Calculated properties

bare Pt(111), MoCl5 adsorbed on a full inhibitor layer of butanal (bound by butanal → C4H7O* + ½ H2; 5.4 per nm²), less one molecule per cell,, 1.67 nm² cell by rev-vdW-DF2//r2SCAN+rVV10 (remark: not checked against measurements; it binds more strongly between the inhibitors; the adsorbed precursor is ionized, so this holds only at about one per cell; the reference layer relaxed to a lower form) => molecular adsorption energy (negative if bound) -0.78 eV
α-cristobalite SiO2(101) with 4.9 NH2 per nm², tricarbonyl(trimethylenemethane)ruthenium adsorbed, 1.63 nm² cell by ωB97M-V//r2SCAN+rVV10 (remark: not checked against measurements; the slab has a lower form; the surface is metastable, as it has a lower form) => molecular adsorption energy (negative if bound) -0.60 eV